Computed values

BLYP run on rhombohedral MgFeO3 [R-3, No. 148] finished: magnetic moment = 0.4 μB/atom
r²SCAN run on trigonal Mn4Nb2O9 [P-3c1, No. 165] finished: magnetic moment = 0.0 μB/atom